gas-phase dissociative attachment (e + Rh(C2H4)2 → C2H4 + Rh(C2H4)⁻) / CCSD(T)//ωB97X-D3(BJ) (remark: not checked against measurements) / 0 K thermochemical threshold energy: 0.90 eV
production of OH⁻ plus Ca(OH) by dissociative attachment of a free electron to vapor-phase Ca(OH)2 / PBE0-D3(BJ)//ωB97X-D3(BJ) (remark: not checked against measurements) / 0 K thermochemical threshold energy: 2.85 eV
gas-phase dissociative ionization e⁻ + GeCl4(py) → GeCl4⁺ + pyridine + 2 e⁻, py: pyridine / B2GP-PLYP-D3(BJ)//ωB97X-D3(BJ) (remark: not checked against measurements) / 0 K thermochemical threshold energy: 11.54 eV
production of OH⁻ plus NiCl by dissociative attachment of a free electron to vapor-phase NiCl(OH) / r2SCAN-D4//ωB97X-D3(BJ) (remark: not checked against measurements) / 0 K thermochemical threshold energy: 2.48 eV
ionizing electron–Co(CO)2(NO) collision producing Co(CO)(NO) + CO⁺ + 2e in the gas phase / r2SCAN-D4//ωB97X-D3(BJ) (remark: not checked against measurements) / 0 K thermochemical threshold energy: 15.72 eV
RuCl⁻ + Br dissociation channel of electron attachment to an isolated RuClBr molecule / CCSD(T)//ωB97X-D3(BJ) (remark: not checked against measurements) / 0 K thermochemical threshold energy: 1.92 eV
gas-phase dissociative ionization e⁻ + SnCl2(OEt) → SnCl(OEt) + Cl⁺ + 2 e⁻ / r2SCAN-D4//ωB97X-D3(BJ) (remark: not checked against measurements) / 0 K thermochemical threshold energy: 15.04 eV
the gas-phase dissociative ionization e⁻ + CClI3 → CI3⁺ + Cl + 2 e⁻ / r2SCAN-D4//ωB97X-D3(BJ) / 0 K thermochemical threshold energy: 10.03 eV
gas-phase EI fragmentation pathway GeCl3(OH) + e⁻ → GeCl2(OH) + Cl⁺ + 2e⁻ / B2GP-PLYP-D3(BJ)//ωB97X-D3(BJ) (remark: not checked against measurements) / 0 K thermochemical threshold energy: 16.74 eV
gas-phase dissociative electron attachment e⁻ + SiHMeCl → SiMeCl + H⁻ / B2GP-PLYP-D3(BJ)//ωB97X-D3(BJ) (remark: not checked against measurements) / 0 K thermochemical threshold energy: 1.92 eV
the gas-phase dissociative electron attachment e⁻ + RhBr(CO)2 → Rh(CO)2 + Br⁻ / CCSD(T)//ωB97X-D3(BJ) (remark: not checked against measurements) / 0 K thermochemical threshold energy: -0.01 eV
the gas-phase dissociative ionization e⁻ + CF3CH=CHF → CF3CHCF + H⁺ + 2 e⁻, parent molecule: (E)-1,3,3,3-tetrafluoropropene / r2SCAN-D4//ωB97X-D3(BJ) / 0 K thermochemical threshold energy: 18.21 eV
gas-phase dissociative ionization e⁻ + Rh(MeCp)(cod) → Rh(MeCp) + cod⁺ + 2 e⁻, cod: 1,5-cyclooctadiene / ωB97M-V//ωB97X-D3(BJ) (remark: not checked against measurements) / 0 K thermochemical threshold energy: 12.00 eV
the gas-phase dissociative electron attachment e⁻ + GeMe(CF3) → Ge(CF3) + CH3⁻ / PBE0-D3(BJ)//ωB97X-D3(BJ) (remark: not checked against measurements) / 0 K thermochemical threshold energy: 2.84 eV
gas-phase ion-pair formation e⁻ + In(NHMe) → In⁺ + NHMe⁻ + e⁻ / PBE0-D3(BJ)//ωB97X-D3(BJ) (remark: not checked against measurements) / 0 K thermochemical threshold energy: 8.14 eV
gas-phase dissociative ionization e⁻ + Ta(NtBu)F3 → TaF3 + NtBu⁺ (rearranged) + 2 e⁻ / ωB97M-V//ωB97X-D3(BJ) (remark: not checked against measurements) / 0 K thermochemical threshold energy: 11.71 eV
gas-phase dissociative ionization e⁻ + V(O)Me2 → V(O)Me + CH3⁺ + 2 e⁻ / CCSD(T)//ωB97X-D3(BJ) (remark: not checked against measurements; some of this molecule's thresholds have a large triples correction) / 0 K thermochemical threshold energy: 12.49 eV
PtF2⁻ + O dissociation channel of electron attachment to an isolated PtOF2 molecule / ωB97M-V//ωB97X-D3(BJ) (remark: not checked against measurements) / 0 K thermochemical threshold energy: -0.91 eV
gas-phase ion-pair formation e⁻ + AlCl(NEtMe) → AlCl⁻ + NEtMe⁺ (rearranged) + e⁻ / B2GP-PLYP-D3(BJ)//ωB97X-D3(BJ) (remark: not checked against measurements) / 0 K thermochemical threshold energy: 7.00 eV
SiHFBr⁻ + Br dissociation channel of electron attachment to an isolated SiHFBr2 molecule / r2SCAN-D4//ωB97X-D3(BJ) (remark: not checked against measurements) / 0 K thermochemical threshold energy: 1.98 eV
dissociative electron attachment to gas-phase NHCl yielding H⁻ and NCl / ωB97M-V//ωB97X-D3(BJ) (remark: not checked against measurements) / 0 K thermochemical threshold energy: 2.55 eV
gas-phase dissociative ionization e⁻ + TiCl2(NMe2)2 → TiCl(NMe2)2 + Cl⁺ + 2 e⁻ / r2SCAN-D4//ωB97X-D3(BJ) (remark: not checked against measurements) / 0 K thermochemical threshold energy: 17.77 eV
the gas-phase dissociative electron attachment e⁻ + WClBr → WCl + Br⁻ / PBE0-D3(BJ)//ωB97X-D3(BJ) (remark: not checked against measurements; a ground state's spin is unsure) / 0 K thermochemical threshold energy: 0.63 eV
dissociative electron ionisation of an isolated TiCl2(OH)2 molecule into TiCl(OH)2⁺, atomic chlorine and 2 outgoing electrons / r2SCAN-D4//ωB97X-D3(BJ) (remark: not checked against measurements) / 0 K thermochemical threshold energy: 12.04 eV